Simulation summary

Within HSE06, ordered AgAlSe1.5S0.5 (space group C2, #5) is found to have a computed smallest direct band-gap energy Eg,dir of 2.50 eV and a computed band gap with SOC of 2.47 eV.
Within HSE06, Ba8Ti3Nb4O24 (space group P3m1, #156) is found to have a computed smallest direct band-gap energy Eg,dir of 3.64 eV, a theoretical density of 6.08 g/cc and a decomposition energy (negative if stable) of 17 meV atom⁻¹.
hexagonal TlZnF3 was studied in HSE06, where its computed smallest direct band-gap energy Eg,dir equals 5.59 eV.
indium monoxide (space group Pbca, #61) was studied in HSE06, where its computed smallest direct band-gap energy Eg,dir equals 1.67 eV and its theoretical density equals 5.47 g/cc.